formula  space group  system  method  result
Cs2SCl4Br2  I4/mmm  -  PET-MAD-S 1.6 (machine-learned potential)  formation energy -1.2 eV per atom
SrLa2TiO6  C2/m  -  HSE06  density 5.851 g/cm³; mean distance to the nearest neighbour 2.090 Å; lattice constant a 10.03 Å; lattice constant b 5.797 Å; lattice constant c 5.842 Å; β of the conventional cell 121.7 °
Cs2KSc3Te6  C2/m  -  PBEsol  volume 34 Å³ per atom
ordered Mg0.6Zn0.4Te  I-4m2  +2.25% uniaxial deformation along [001]  HSE06  calculated smallest direct gap 2.594 eV